Calculated properties

LAK on r2SCAN geometries run on amorphous In-Zn oxide (In:Zn = 5:1), O atom (bonded to 1 In and 3 Zn; 2.88 Å from the defect) at an O vacancy holding one H (charge +1; as H on metal; the missing O was bonded to 2 In and 1 Zn; nearest metals Zn at 1.9 Å, In at 2.2 Å, In at 2.5 Å, Zn at 3.2 Å and In at 3.2 Å) (remark: such values missed their lab check; a learned potential made the glass; the sign means little, as η is near 1) finished: ¹⁷O quadrupole coupling constant (C_Q) = -2.39 MHz
optB88-vdW on rev-vdW-DF2 geometries run on diamond(111), with one H on each top C atom, ordered monolayer of the alkyne C14H26 (C-H* + R-C≡CH → C-CH=CHR*, R = dodecyl), 5.21 molecules per nm², 2 per cell (remark: this kind of calculation missed its lab check; such changes were mostly too negative) finished: work function shift ΔΦ on coating (vacuum-level step, excluding band bending) = -0.39 eV
PBEsol at r2SCAN's lattice run on zincite (zinc monoxide), defect pair of N at the O position and Na at the Zn position, charge +2, C1 symmetry, local vibrational mode: the highest of 2, mainly a stretch of O-N (remark: its lab check passed, but had no case like this) finished: harm. freq. = 1419 cm⁻¹
DD-r2SCAN run on elemental silicon-I, defect pair of a Se substitutional and a Sn substitutional, global-minimum configuration found for each charge state finished: lowest principal elastic dipole moment at charge +1 and EF = Ev (positive sign: defect expands the lattice) = 7.7 eV, second-largest principal value of the elastic dipole tensor Pij at q = +1 with the Fermi level at the valence band edge (positive sign for expansion) = 11.3 eV, largest principal value of the elastic dipole tensor in charge state +1 with the Fermi level at the VBM (positive for lattice expansion) = 11.3 eV
PBEsol on r2SCAN geometries run on HfB2 (hafnium diboride) (P6/mmm), Nb at the Hf position (remark: not checked against measurements; may not be converged with the cell's size) finished: defect formation energy of dissolved Nb, chemical potentials fixed by bulk Nb and bulk Hf = 0.83 eV
RPBE run on Ge dangling bond back-bonded to three Si atoms near the SiO2/relaxed Si0.75Ge0.25(001) interface, 0.5 Å into the Si0.75Ge0.25 from interface 2, total charge 0, reaction: Ge• + H2O → Ge-OH + H (remark: one path at one site in one model; the released atom ends up bonded, not free; the reactants have a lower arrangement; not checked against measurements) finished: forward energy barrier = 0.95 eV, reaction energy, ΔE = 0.38 eV
DD-r2SCAN run on bixbyite diindium trioxide (Ia-3), defect pair of Zn at the In position and a F interstitial defect, global-minimum configuration found for each charge state (remark: the supercell may bias an open shell's anisotropy; not checked against measurements) finished: lowest principal elastic dipole moment at charge -1 and EF = Ev (positive sign: defect expands the lattice) = 0.5 eV, second-largest principal value of the elastic dipole tensor Pij at q = -1 with the Fermi level at the valence band edge (positive sign for expansion) = 4.0 eV, largest principal value of the elastic dipole tensor in charge state -1 with the Fermi level at the VBM (positive for lattice expansion) = 8.9 eV
HSE run on monoclinic gallium sesquioxide, defect pair of Sn at the Ga position and a Ga vacancy, charge -1, spin 1/2, on the Ga site with 4 O at a mean 1.84 Å and the Ga site with 4 O at a mean 1.84 Å, about Cs symmetry, nucleus: Ga with 4 O at 1.83 to 1.86 Å, 3.27 Å from the atom with the most spin, mean of 2 alike (remark: this charge is never the stable one; the isotropic part lacks core polarization) finished: ⁶⁹Ga isotropic hyperfine coupling = -3.52 MHz, ⁶⁹Ga anisotropic hyperfine parameter b (A∥ = a + 2b) = 0.40 MHz
HSE06 ΔSCF on r2SCAN+rVV10 geometries run on Si3N4(0001) (β phase, NH2: 6.0 nm⁻², NH: 6.0 nm⁻²), Si atom (in C4H12N2Si; bonded to H and 2 N, and to N of the surface) of the adsorbed product of the step N-SiH(NMe2)2* + H → N-SiH(NMe2)(NMeCH2)* + H2 (earlier: SiH(NMe2)3 binds at N-H and loses NMe2 as HNMe2), surface coverage 0.67 nm⁻² (remark: not checked against measurements; the product may have lower forms) finished: core-level Si 2p3/2 binding-energy shift relative to Si bonded to H and 3 N in gaseous SiH(NMe2)3 = -1.02 eV
GGA-PBEsol run on bare Ta(110), band of the bend of CH bonded to two C and Ru (the 5th highest in wavenumber of 6 such; 2 modes per cell) at the reacting site after the step RuCp2 → Ru(C5H5)* + C5H5*, 1.2 nm² cell (remark: not checked against measurements; the product may have lower forms) finished: IIR per cell (E ⊥ surface) = 0.5 km/mol
rev-vdW-DF2 run on the reaction CH3CH2OH* → CH2CH2OH* + H* on Ru(0001) precovered with 11.8 F per nm², 1.02 nm² cell (remark: this method missed its lab check on clean surfaces' barriers; the barrier may be too high, as the path starts above the reactants' lowest state) finished: forward barrier Ea,fwd, referenced to the adsorbed reactant = 1.66 eV, ETS − E(separately adsorbed products) = 0.21 eV, TS energy shift, covered minus clean surface, gas-referenced = 0.35 eV
r²SCAN run on Ni2Al3 (P-3m1), vacancy-mediated migration of Be, substitutional on the Ni site, paired with V_Ni (remark: this method missed its lab check; the whole cell distorts, so it may depend on the cell's size; an upper bound) finished: activation energy for diffusion with a frozen-in vacancy concentration = 2.67 eV
r2SCAN+rVV10 run on fluorinated α-Al2O3 (0001) surface with an F coverage of 10.2 nm⁻², reaction Al* + F* + Hdmae(g) → Al(dmae)* + HF(g) (dmae = 2-dimethylaminoethoxide) at a top Al atom (originally bonded to 3 F and 3 O), 1.37 nm² supercell with the surface rebuilt (remark: not checked against measurements; the surface has many rebuilt forms, and lower ones may exist) finished: reaction energy of ligand uptake = -2.25 eV
HSE06 ΔSCF on r2SCAN+rVV10 geometries run on hydroxyl-covered anatase TiO2(001) with a terminal OH density of 4.7 × 10¹⁴ cm⁻², C atom (in C12H21O2Ti; bonded to 3 H and C; one of 5 alike) of the adsorbed product of the step O-H* + Ti(C5Me5)(OMe)3 → O-Ti(C5Me5)(OMe)2* + MeOH, surface coverage 0.78 nm⁻² (remark: not checked against measurements; the real surface's full reconstruction is left out; the product may have lower forms) finished: core-level C 1s binding-energy shift (relative to C bonded to 3 H and C in gaseous Ti(C5Me5)(OMe)3) = 0.20 eV
transition-state theory on r2SCAN+rVV10 run on single In atom adsorbed on clean WC(0001) with W as the outermost layer (remark: this method missed its lab check on barriers; only a scale, as the barrier is under 3 kT) finished: Γ_hop per path in the easiest direction at 25 °C = 1.1e+11 s⁻¹, Γ_hop per path in the easiest direction at 100 °C = 2e+11 s⁻¹, Γ_hop per path in the easiest direction at 250 °C = 3.9e+11 s⁻¹, Γ_hop per path in the easiest direction at 400 °C = 5.6e+11 s⁻¹
r2SCAN+rVV10 run on an In dangling bond (backed by two P and one O) near the interface of Al2O3 on In-terminated InP(001), 0.4 Å into the InP from interface 2, the lower cation-terminated (001) face of InP against Al2O3, total charge 0, reaction: In• + NH3 → In-NH2 + H (remark: one path at one site in one model; the released atom ends up bonded, not free; not checked against measurements) finished: transition-state energy, ETS, with the bare neutral dangling bond and NH3 in the gas phase as the energy zero = 0.96 eV, final-state energy relative to the isolated neutral dangling bond and gas-phase NH3 = 0.23 eV
GGA-PBEsol run on noncentrosymmetric orthorhombic Pca2₁ polymorph of Hf0.5Zr0.5O2, (011) film, -1% biaxial strain, Hf16Zr16O64 SQS cell, homogeneous polarization switching via Pbcm with O crossing the cation planes (remark: not checked against measurements) finished: polarization reversal barrier = 153.6 meV per formula unit, Ps along c (ΔP/2) = 66.0 μC/cm²
transition-state theory on r2SCAN+rVV10 with RPBE's prefactor run on lone Rh adatom at a square-microfaceted A step on Ni(111) (remark: this method missed its lab check on barriers; the prefactor is assumed, and may be tenfold off; only a scale, as the barrier is under 3 kT) finished: Γex per path for step descent at 250 °C = 1.1e+11 s⁻¹, Γex per path for step descent at 400 °C = 2e+11 s⁻¹
r2SCAN+rVV10 run on α-cristobalite SiO2(101) at a hydroxyl coverage of 4.9 nm⁻² (one OH per silanol Si), reaction O-Zr(NEtMe)2(OH)* + H2O → O-Zr(NEtMe)(OH)2* + HNEtMe (co-reactant's ligand exchange; following O-H* + Zr(NEtMe)4 → O-Zr(NEtMe)3* + HNEtMe and then O-Zr(NEtMe)3* + H2O → O-Zr(NEtMe)2(OH)* + HNEtMe; the grafted Zr is bonded to one O and one OH of the surface), simulation cell of area 1.63 nm² finished: newly formed Zr–O bond distance in the final state = 1.99 angstrom, newly formed H–O bond distance in the final state = 0.98 angstrom
HSE run on wurtzite-structure GaN containing 4.17 at.% beryllium and 4.17 at.% zirconium relative to total cations, σ = 0, single SQS configuration, Ga44Be2Zr2N48 (remark: not checked against measurements) finished: longitudinal sound velocity v33^D = 7.99 km s⁻¹
r2SCAN+rVV10 on r2SCAN geometries run on Mo (Im-3m), cleavage through a sheet of interstitial N in the (100) plane, 2.52 N per nm² or 1 per 4 primitive cells of the plane, neutral cell, cut between atomic planes 1.58 Å apart (remark: not checked against measurements; r2SCAN probably overstates the clean faces' magnetism) finished: change in rigid work of separation per N atom relative to the pure crystal = -2.06 eV, ideal cleavage strength (rigid separation, estimated at the opening where the r2SCAN stress peaks) = 41.2 GPa, estimated change in peak cohesive stress (σ_max − σ_max,pure)/σ_max,pure at the r2SCAN peak-traction opening = -7.6 %
LC-ωPBE run on near-interface Si dangling bond backed by three Si, HfSiO4 on Si(001), 0.6 Å into the Si from interface 1, the upper (001) face of Si against HfSiO4, total charge 0, reaction: Si• + H2S → Si-SH + H (remark: one path at one site in one model; a route with other bond changes is lower; the released atom ends up bonded, not free; an end point may not be fully relaxed; more than one step, with one saddle converged; the path dips below its start; not checked against measurements) finished: forward energy barrier = 0.84 eV
PBE0-D3(BJ) on r2SCAN+rVV10 geometries run on amorphous Sc2O3, one Ne atom (remark: not checked against measurements; a learned potential made the glass) finished: incorporation energy at the lowest-energy site (relative to the isolated gas species, negative if bound, median of 5 supercells) = 0.99 eV
r²SCAN run on B at the coincidence interface of Rh(111) with β-Si3N4(0001), one solute atom per 1.56 nm², matched at 25:3 surface cells, rotated by 30°, Si3N4 strained by 2% and 2% (remark: not checked against measurements; an idealized interface, with no sites tried inside the Si3N4; the fracture surfaces are metastable; the host has moments that may be an artifact; includes a transfer of charge that parted faces wouldn't have) finished: interstitial-solute segregation energy to the Si3N4 fracture surface from bulk rhodium (negative for favorable segregation) = -0.20 eV